Calculated properties

Within PET-OMAD-S (machine-learned potential), Hg$_{5}$CdS$_{2}$Se$_{4}$ [No. 1] is found to have an E$_{form}$ of -0.3 eV atom⁻¹.